{"formula": "Si3Ge (space group P-4m2) in which In replaces 0.521% of the Si atoms (1.9×10²⁰ cm⁻³)", "case": "ordered alloy, periodic array of neutral dopants, site beside 2 Si and 2 Ge, at the undoped r2SCAN lattice, a competing form, moved to the site beside 4 Si, site symmetry -42m", "xc": "DFT-r2SCAN", "remark": "not checked against measurements", "ΔE vs. the preferred mm2-site-symmetry configuration [eV]": 0.18, "⟨d_NN⟩ around In [Å]": 2.522, "deviation of the indium position from the ideal site [Å]": 0.00}